We ran HSE06 ΔSCF on r²SCAN geometries on the N_Se-H_i complex in 2H-tungsten(IV) selenide (2H polytype, at the measured lattice, charge 0, atom: W with 1 N at 2.10 Å and 5 Se at 2.53 Å, 2.1 Å from the defect) (remark: such values missed their lab check, which had only other elements) and found that its core-level W 4f binding-energy shift (relative to the perfect crystal) is 0.12 eV.